Crystal	Space group	Method	net magnetization [μ_B/atom]
LiNi(PO4)F	P-1, #2	DFT-r2SCAN	0.00
ordered Au3Se0.5S1.5	P2, #3	r²SCAN+D4	0.00
Th3O2Te3Cl2	P21/m, #11	r²SCAN+rVV10	0.00
NbSBr	R3m, #160	r²SCAN+rVV10	0.00
Fe4AlSi5	Pmma, #51	r²SCAN+rVV10	0.00
SrMn2N2	P-3m1, #164	DFT-r2SCAN	0.00
Rb2HgNiF6	Fm-3m, #225	DFT-r2SCAN	0.00
KFeTe2	I-42d, #122	r²SCAN+rVV10	0.00
Sr2MgIF5	C2/m, #12	DFT-r2SCAN	0.00
Hf5Sn2Te3Se9	Cm, #8	r²SCAN+rVV10	0.00
PtAlSn	F-43m, #216	DFT-r2SCAN	0.00
KCrSe	Cmcm	DFT-r2SCAN	0.00